Crystal & Symmetry & System & Theory & Remark & Result \\
\hline
WFe$_{4}$Al intermetallic & F$\bar{4}$3m & neutral point defect Al$_{\mathrm{Fe}}$, 24-atom cell & SCAN & - & electronic DOS in a window of about ±0.4 eV centered on the Fermi energy 0.616 states/eV per atom; DOS spin polarization near E$_{F}$ 6.37 %; cell spin magnetic moment 27.52 μB; largest on-site spin moment 2.241 μB \\
MnPt$_{4}$PdAs (manganese platinum palladium arsenide) & P4/mmm & neutral point defect Pd$_{\mathrm{i}}$, 28-atom cell & r²SCAN+rVV10 & - & electronic DOS in a window of about ±0.4 eV centered on the Fermi energy 0.367 states/eV per atom; DOS spin polarization near E$_{F}$ 25.52 %; cell spin magnetic moment 17.99 μB; largest on-site spin moment 4.280 μB \\
PbGe$_{2}$Se$_{2}$Te & Cm & - & PBEsol & doubtful & direction-averaged hole mass m$_{h}$ (harmonic mean) 0.198 m₀ \\
Mn$_{3}$Fe$_{2}$Co$_{2}$ intermetallic & R3m & (11$\bar{2}$0) surface plane, 6.0 Å film & r2SCAN & - & net magnetization 2.7 μB/atom \\
HfCu2 & I4/mmm & (110) surface, 11.5 Å film & PET-OMat-S (machine-learned potential) & - & surface energy 1.5 J/m^2 \\
Hf$_{5}$TaC$_{2}$ (hafnium tantalum carbide) & P3m1 & neutral point defect H$_{\mathrm{i}}$, 32-atom cell & PBEsol & - & electronic DOS in a window of about ±0.4 eV centered on the Fermi energy 0.758 states/eV per atom \\
wurtz-stannite Cu$_{2}$MgSiS$_{4}$ & - & point defect Hf$_{\mathrm{Mg}}$, 1 in 4 & LDA & doubtful: it includes the strain energy of another functional's geometry & ΔE$_{sub}$ 2.1 eV \\
Ru$_{4}$Rh$_{3}$Co$_{5}$ intermetallic & P3m1 & point defect Pt$_{\mathrm{Rh}}$ (site 1 of 3), 16.7% Pt & r²SCAN+rVV10 & - & electronic DOS in a window of about ±0.4 eV centered on the Fermi energy 1.002 states/eV per atom; DOS spin polarization near E$_{F}$ -10.48 %; cell spin magnetic moment 20.57 μB; largest on-site spin moment 2.089 μB \\
AuNi$_{5}$Se$_{8}$ (gold nickel selenide) & F$\bar{4}$3m & neutral point defect V$_{\mathrm{Se}}$ (next to 4 Ni), 28-atom cell, from the pure elements & PBEsol & - & formation enthalpy 1.7 eV \\
Zr$_{3}$HfS$_{7}$Se & P3m1 & point defect La$_{\mathrm{Zr}}$ (site 1 of 3), 1 in 9 & r²SCAN+D3(BJ) & doubtful: the moment doesn't fit the electron count, so bands are partly filled on this k-mesh & cell spin magnetic moment 0.521 μB; largest on-site spin moment 0.094 μB \\
KRbSnI$_{6}$ (potassium rubidium tin iodide) & Pc & - & PBEsol & - & average volume per atom 41 Å³ per atom \\
Y$_{3}$SeS$_{2}$ & P$\bar{3}$m1 & - & MS-B86bl & - & electronic DOS in a window of about ±0.4 eV centered on the Fermi energy 0.469 states/eV per atom \\